With r²SCAN+D3(BJ), we obtain for MgHg₃ZnTe₅(112̄0) (R3m, rhombohedral) (thickness t = 4.5 Å) a theoretical VBM–CBM gap of 1.99 eV.

Calculations on a neutral iridium-site vacancy in VFeIrRh (I4̄m2, tetragonal) (32-atom cell, chemical potentials of the pure elements) with r²SCAN (remark: doubtful) yield an E_form of 2.88 eV.